Computed values

We ran r2SCAN+rVV10 with HSE06 band edges on a cubic Ag(100) contact to cubic K₂SiF₆(111), lattice match 2 (remark: this method failed a lab check: a barrier's change between two metals on one substrate) and found that its Schottky barrier Φ_n is 4.04 eV and its Schottky barrier Φ_p is 6.16 eV.
We ran r2SCAN+rVV10 with HSE06 band edges on an orthorhombic ScGe₂(001) contact to cubic GaN(110) (remark: this method failed a lab check: a barrier's change between two metals on one substrate) and found that its Schottky barrier Φ_n is 0.671 eV and its Schottky barrier Φ_p is 2.33 eV.
When a hexagonal Cr₂AlC(101̄0) contact to hexagonal LaSeF(101̄0), lattice match 2 is calculated with r2SCAN+rVV10 with HSE06 band edges (remark: this method failed a lab check: a barrier's change between two metals on one substrate), the Schottky barrier Φ_n is 0.697 eV and the Schottky barrier Φ_p is 1.75 eV.
When the CaF₂(110) (fluorite structure)/Al(001) interface is calculated with r2SCAN+rVV10 with HSE06 band edges, the Schottky barrier Φ_n is 3.22 eV.